{"compound": "sodium strontium vanadium fluoride NaSrVF6", "space_group": "P312, #149", "method": "r2SCAN+U shifted to the HSE06 gap", "direct absorption edge (α = 1 μm⁻¹) [eV]": 7.30, "calculated E_onset − E_g [eV]": 3.57, "direct absorption edge (α = 10 μm⁻¹) [eV]": 7.62, "linear absorption coefficient (direct transitions, 589 nm) [per μm]": 0.00, "limiting efficiency of a 0.5-micrometre-thick solar cell based on the direct absorption spectrum [%]": 0.0}
{"compound": "CrTiO3(OH)", "space_group": "Pmc21", "method": "r2SCAN+U shifted to the HSE06 gap", "direct absorption edge (α = 1 μm⁻¹) [eV]": 3.72, "calculated E_onset − E_g [eV]": 0.20, "direct absorption edge (α = 10 μm⁻¹) [eV]": 4.20, "linear absorption coefficient (direct transitions, 589 nm) [per μm]": 0.00, "limiting efficiency of a 0.5-micrometre-thick solar cell based on the direct absorption spectrum [%]": 0.6}